Computed values

1. O adsorbed on clean Ru(10$\bar{1}$0), coverage 8.7 nm⁻², reaction H2O(g) → O(surface) + H2(g), 0.92 nm² cell: r2SCAN+rVV10 (remark: this method missed its lab check; r2SCAN+rVV10's magnetism here may be an artefact) cumulative average reaction energy up to this coverage, starting from zero -0.33 eV
2. S adsorbed on clean Ni(100), coverage 8.3 nm⁻², reaction H2S(g) → S(surface) + H2(g), 0.96 nm² cell: RPBE//r2SCAN+rVV10 (remark: r2SCAN+rVV10 missed its lab check; its electronic state is in doubt) cumulative average reaction energy up to this coverage, starting from zero -1.73 eV
3. a-HfO$_{2}$ (initially 6.7 OH/nm²) with 1.7 OH/nm² replaced by F, reaction OH(surface) + HF(g) → F(surface) + H2O(g), 1.20 nm² cell: (RPA+rSE)@PBEsol//r2SCAN+rVV10 (remark: not checked against measurements; one patch of a glass that a learned potential made; rSE may overbind here) cumulative average reaction energy up to this coverage, starting from zero -0.65 eV
4. initially bare Si(100), with buckled dimers (p(2×2)), after adsorbing 6.8 Br per nm², reaction HBr(g) → Br(surface) + 1/2 H2(g), 1.18 nm² cell: HSE06//r2SCAN+rVV10 (remark: r2SCAN+rVV10 missed its lab check on metals) cumulative average reaction energy up to this coverage, starting from zero -1.71 eV
5. β-Si$_{3}$N$_{4}$(0001) terminated with 6.0 NH$_{2}$ and 6.0 NH per nm², at an adsorbed HCl coverage of 2.7 per nm², reaction HCl(g) → HCl(surface, split or whole), 1.50 nm² cell: rev-vdW-DF2//r2SCAN+rVV10 (remark: not checked against measurements) cumulative average reaction energy up to this coverage, starting from zero -1.13 eV, average reaction energy from 1.3 per nm² to this coverage -1.21 eV
6. N adsorbed on clean Ir(111), coverage 15.7 nm⁻², reaction N(g) → N(surface), 0.76 nm² cell: rev-vdW-DF2//r2SCAN+rVV10 (remark: r2SCAN+rVV10 missed its lab check; a rebuilt layer, which a real surface needn't reach) cumulative average reaction energy up to this coverage, starting from zero -4.45 eV
7. initially bare Si0.5Ge0.5(100), with buckled dimers (p(2×2)), after adsorbing 1.6 Br per nm², reaction HBr(g) → Br(surface) + 1/2 H2(g), 1.23 nm² cell: RPBE//r2SCAN+rVV10 (remark: r2SCAN+rVV10 missed its lab check on metals; one random arrangement of the alloy) cumulative average reaction energy up to this coverage, starting from zero -1.25 eV
8. initially bare TiN(100), after replacing 8.4 N per nm² by 2 O each, reaction N(surface) + 2 H2O(g) → 2 O(surface) + NH3(g) + 1/2 H2(g), 0.71 nm² cell: RPBE//r2SCAN+rVV10 (remark: not checked against measurements; a rebuilt layer, which a real surface needn't reach) cumulative average reaction energy up to this coverage, starting from zero -1.94 eV, average reaction energy from 5.6 per nm² to this coverage -2.50 eV